Computed values

tetragonal Hf₂ZrSiO₈ (No. 111) / HSE12s / calculated lowest direct band-gap energy E_dir: 5.999 eV / median energy of optical transitions: 11.50 eV
trigonal InGaAsSb (No. 156) / WC / volume per atom: 28.5 Å³ per atom
Pt3Ni3GeSi2 (I-4m2), at 4 GPa / r²SCAN / unit cell dimension a: 3.771 angstrom / unit-cell edge length c: 17.80 angstrom / D_calc: 11.68 g cm⁻³ / average nearest-neighbor distance ⟨dNN⟩: 2.367 angstrom / min. Ni–1NN distance: 2.337 angstrom / longest Ni bond length in the first coordination shell: 2.832 angstrom
triclinic C₁₀H₁₀FeN₄O₁₀ (No. 2) / r²SCAN / magnetization M: 0.11 μ_B/atom
tetragonal MgTaPtAu (No. 129) / r²SCAN / volume per atom: 16.7 Å³ per atom
W2Mo2SeTe7 (P3m1), -1% uniaxial strain along [1-100] / r²SCAN+rVV10 / average electron effective mass: 0.75 m0
tetragonal TeO₃ (tellurium trioxide) (No. 114) / r²SCAN+D3(BJ) / median energy of optical transitions: 5.881 eV
rhombohedral SnCN₂ (No. 166), on the lattice of ZnCN2 / r²SCAN / average DOS within approximately ±0.2 eV of the Fermi level: 0.149 states/eV per atom
tetragonal ordered Hf₀.₂Zr₀.₈Zn (No. 123), -0.8% uniaxial strain along [100] / OFR2 / average DOS within approximately ±0.2 eV of the Fermi level: 0.277 states/eV per atom
zinc-blende beryllium sulphide (No. 216), +1.5% biaxial strain in the (111) plane, other dimensions held / optPBE-vdW / harmonic average of the effective mass of holes over crystal directions: 0.514 m0 / E_strain: 4.615 meV atom⁻¹ / mean in-plane normal stress in the tension-positive convention: 3.344 GPa
tetragonal K₂SrSb₂O₇ (No. 139) / MACE-MPA-0 (machine-learned potential) / lowest optical phonon frequency at Γ (imaginary shown as negative): 92.52 1/cm
wurtzite beryllia, -3.6% uniaxial strain along [1-100] / HSE / calculated Eg: 9.69 eV; vs measured: unstrained BeO (P63mc): band gap 10.6 eV
tetragonal CuIn₂BiSe₂ (No. 119) / GGA-PBEsol / stiffness matrix element C44: 17.36 GPa / Voigt-Reuss-Hill Poisson ratio ν_VRH: 0.366 / longitudinal sound velocity vl (polycrystalline): 3.285 km s⁻¹ / transverse elastic wave velocity in the polycrystal: 1.509 km s⁻¹ / ΘD (elastic): 166.2 K
RaAgSCl (P4/nmm) / PET-MAD-S 1.6 (machine-learned potential) / G_VRH: 4.97 GPa / E_Hill: 14.35 GPa / stiffness matrix element C11: 54.73 GPa / stiffness matrix element C12: 36.18 GPa / stiffness matrix element C13: 34.56 GPa / stiffness matrix element C33: 56.13 GPa
CePt4In (F-43m), -1% biaxial strain in the (001) plane / r²SCAN (remark: doubtful: the average over energy may be far from the value at the Fermi level itself, and can even change the other way) / average DOS within approximately ±0.2 eV of the Fermi level: 0.741 states/eV per atom
orthorhombic Ba₄Au₂BiP (No. 47) / GGA-PBEsol / D_calc: 7.811 g cm⁻³ / average nearest-neighbor distance ⟨dNN⟩: 3.406 angstrom / unit cell dimension a: 5.605 angstrom / b-axis lattice constant: 5.632 angstrom / unit-cell edge length c: 7.968 angstrom / average of the 6 shortest interatomic distances from the Bi site: 3.512 angstrom
orthorhombic VCr (No. 74) / HSE03 / calculated Eg: 0.00 eV
tetragonal Cs₂NaSbO₄ (No. 82), at 1 GPa / HSE06+BSE / binding energy E_bind of the lowest momentum-direct exciton: 1.382 eV / EX (lowest bright state): 3.822 eV / refractive index n at 589 nm with electron-hole interaction: 1.850
trigonal Nb₃Co₂NiSi₃ (No. 156), -1% uniaxial strain along [0001] / r²SCAN / average transverse strain: 0.327 %
tetragonal BeLi₂F₄ (No. 121) / GGA-PBEsol / average electron effective mass: 0.74 m0
trigonal YLuN₂ (No. 164) / r²SCAN / median energy of optical transitions: 4.091 eV
AgZnTe2 (I-42d), +3% uniaxial strain along [110] / GGA-PBEsol / average DOS within approximately ±0.2 eV of the Fermi level: 0.624 states/eV per atom / E_strain: 2.141 meV atom⁻¹ / uniaxial stress (tension positive): 0.970 GPa
orthorhombic Ga₃AlNP₃ (No. 25) / r²SCAN+rVV10 (remark: doubtful: it includes the strain energy of another functional's geometry) / heat of formation: -0.54 eV/atom
rhombohedral PdNiF₆ (No. 148), spins parallel / r²SCAN0 / magnetization M: 0.25 μ_B/atom; vs measured: PdNiF6 (LiSbF6 type, R-3): saturation moment per atom 0.177 μB (4.2 K, magnetization vs 1/H)
orthorhombic InAl₄P₄N (No. 44) / B1WC / calculated lowest direct band-gap energy E_dir: 1.872 eV
Li4NiPtSe4 (Cm) / GGA-PBEsol / D_calc: 5.631 g cm⁻³ / average nearest-neighbor distance ⟨dNN⟩: 2.495 angstrom / unit cell dimension a: 9.233 angstrom / b-axis lattice constant: 3.569 angstrom / unit-cell edge length c: 10.69 angstrom / β angle of the conventional unit cell: 90.25 deg
AuZn5 (F-43m) / AM05 / reflectance R at λ = 589 nm: 76.67 % / RI at 589 nm: 3.133 / RI at 193 nm: 0.648 / extinction coefficient at 193 nm: 1.852
trigonal InSbSSe₂ (No. 156) / r²SCAN / average electron effective mass: 0.18 m0
hexagonal ZrNi₂Sn (No. 194) / SCAN / average DOS within approximately ±0.2 eV of the Fermi level: 0.642 states/eV per atom
TiAu3 (Pmmn) / GGA-PBEsol / volume per atom: 16.7 Å³ per atom
monoclinic Ca₄Au₂S (No. 11) / GGA-PBEsol / volume per atom: 27.4 Å³ per atom
orthorhombic SrMn₂N₃ (No. 63) / DFT-LDA / average DOS within approximately ±0.4 eV of the Fermi level: 0.589 states/eV per atom